Calculated properties

formula & space group & functional & result \\
\hline
SrPo & Fm-3m & r²SCAN+rVV10 & elastic modulus c$_{11}$ 79.6 GPa; elastic modulus c$_{12}$ 9.3 GPa; elastic modulus c$_{44}$ 14.2 GPa \\
CsIrHBr$_6$ & P1, no. 1 & HSE06 hybrid DFT & computed band-gap energy 1.0 eV \\
Ba$_2$SeS$_6$ & P-1, no. 2 & r²SCAN+rVV10 & bulk modulus B 29 GPa \\
Cs$_2$AgHCl$_6$ & P4$_2$/mnm, no. 136 & r²SCAN+rVV10 & mean atomic volume 28 Å^3/atom \\